Calculated properties

## LaRu in P63/mmc, (11-20) surface, 4.9 Å film
rev-vdW-DF2 results
near-Fermi-level density of states (DOS, window half-width ≈ 0.2 eV): 0.812 states/eV per atom

## CuSO$_{4}$ (copper(II) sulfate), neutral missing O atom (2-fold site) in a sheet, 24-atom cell
DFT-LDA results
total spin moment m$_{s}$ of the cell: 0.000 μ_B
maximum spin magnetic moment on a single atom: 0.000 μ_B

## MgZnSe2 in Pmn21
DFT (PBEsol) results
remark: doubtful
orientationally averaged effective hole mass (harmonic average): 0.367 mₑ

## K4ZnAsP in R3m, Ba substituting for K (next to 3 As, 6 K and 1 P), 1 in 16
PET-OMat-S (machine-learned potential) results
substitution energy: -0.6 eV

## ordered ZnAs$_{0.25}$P$_{1.75}$ in #1
B1WC results
50th-percentile optical transition energy: 5.409 eV

## chalcopyrite AgAlS2 in I-42d, Hg substituting for Ag, 1 in 8
optPBE-vdW results
remark: doubtful: it includes the strain energy of another functional's geometry
substitution energy: 1.3 eV

## Pd$_{4}$Cu$_{3}$In$_{2}$ in #12, neutral Cu antisite on the In site, 36-atom cell, from the pure elements
BEEF-vdW results
remark: doubtful: it includes the strain energy of another functional's geometry
formation energy: 0.6 eV

## InGa2TeSe2 in Cm, sheet, 2 layers
r2SCAN+D3(BJ)-ATM results
remark: doubtful
ionisation energy: 5.3 eV

## MnSeF in P3m1, sheet, 2 layers
rVV10 results
near-Fermi-level density of states (DOS, window half-width ≈ 0.2 eV): 0.355 states/eV per atom
spin polarisation of the electronic states near the Fermi level: 99.74 %
maximum spin magnetic moment on a single atom: 3.794 μ_B

## V$_{5}$BGe$_{3}$ in #193
DFT (PBEsol) results
near-Fermi-level density of states (DOS, window half-width ≈ 0.4 eV): 0.730 states/eV per atom

## MgPb$_{3}$SnS$_{5}$ in #160, (11$\bar{2}$0) surface plane, 8.1 Å film
r2SCAN meta-GGA results
avg. NN distance r$_{NN}$: 2.612 angstrom
distance between the top and bottom atomic planes of the slab: 6.879 angstrom
smallest interatomic separation: 2.464 angstrom

## ZnVAlO$_{4}$ in #74
r2SCAN+rVV10 results
near-Fermi-level density of states (DOS, window half-width ≈ 0.4 eV): 0.196 states/eV per atom
spin polarisation of the electronic states near the Fermi level: 100 %
maximum spin magnetic moment on a single atom: 1.640 μ_B